DFT results

Within DFT-r2SCAN, NiZr₂ (space group I4/mcm, No. 140) is found to have a phonon-induced electrical resistivity parallel to the basal plane at 300 K of 74.53 μΩ-cm, a c-axis electron-phonon resistivity at 300 K of 110.1 μΩ-cm, a λ_ep of 0.747 and a mean free path of electrons at 300 K of 2.215 nm. Within DFT-PBEsol, cubic SZn (+1.6% (001) biaxial strain, out-of-plane dimension fixed) (remark: doubtful) is found to have a mean in-plane stress (negative in compression) of 2.385 GPa. rock-salt CTi (+2.4% (001) biaxial strain, out-of-plane dimension fixed) was studied in GFN1-xTB (tight binding), where its strain-induced change in total energy equals 21.11 meV/atom and its mean in-plane stress (negative in compression) equals 13.21 GPa. BGaP2 (space group P-4m2) was studied in r²SCAN+D3(BJ), where its electron band mass equals 0.26 mₑ.